DFT results

Calculations on the (100) face of Cu$_2$Pt$_2$Y in I4/mmm (5.6 Å slab) with HSE12s (remark: doubtful: it includes the strain energy of another functional's geometry) yield a surface energy of 1.56 J m⁻².

With PBEsol, we obtain for a neutral missing Al atom (site 2 of 2) in AlRuBa$_2$O$_6$ in R$\bar{3}$m (40-atom supercell, referenced to the pure elements) (remark: not the ground state) a formation enthalpy of 6.92 eV.

Calculations on the (110) surface of Ga2Si2O7 in C2/m (9.7 Å film) with PBEsol yield a conduction band minimum below the vacuum level of 4.91 eV.

With WC, we obtain for the (10$\bar{1}$1) face of Fe$_2$O$_3$ in R$\bar{3}$c (7.8 Å slab) (remark: doubtful: it includes the strain energy of another functional's geometry) a surface energy of 1.67 J m⁻². In experiments on Fe2O3 (haematite, R-3c), the mean surface energy is 1.357 J/m² (surface free energy in vacuo).

With PBEsol, we obtain for the (11$\bar{2}$0) face of Cr$_2$C in R$\bar{3}$m (5.5 Å slab) an average nearest-neighbor distance ⟨d$_{NN}$⟩ of 1.883 Å, a distance between the top and bottom atomic planes of the slab of 4.284 Å and a shortest interatomic distance of 1.865 Å.

Calculations on the (110) face of Pd$_4$ZrCa$_3$ in P4/mmm (12.0 Å slab) with HISS (remark: doubtful: it includes the strain energy of another functional's geometry) yield a surface energy of 0.83 J m⁻².

With r2SCAN, we obtain for the (110) face of SnAgPd$_2$ in Fm$\bar{3}$m (9.0 Å slab) a surface energy of 1.03 J m⁻².

With HSE06+D3(BJ), we obtain for a 2D slab of InSb$_3$S$_6$ in P2$_1$/m (layer number N = 1) a conduction band minimum below the vacuum level of 4.38 eV.

Calculations on Al$_3$IrFe$_2$ in P4/mmm with MACE-MPA-0 (machine-learned potential) yield a minimum optical phonon frequency ω$_{min}$ at the Γ point (imaginary modes negative) of 108.5 cm-1.

With r2SCAN, we obtain for Si substituting for Ga (site 1 of 2) in Ga2Al3P5 in R3m (16.7% Si) a theoretical max. energy gap near E$_F$ of 1.638 eV and a theoretical highest occupied to lowest unoccupied eigenvalue gap of 0.000 eV.

With PBEsol, we obtain for Sn$_2$Mg$_6$O in P$\bar{3}$m1 a Debye temperature Θ$_D$ from the average sound velocity of 323.2 K.

Calculations on Al$_5$Pd in I4/mcm with AM05 yield a D(E) averaged from about 0.4 eV below to about 0.4 eV above E$_F$ of 0.275 states/eV per atom.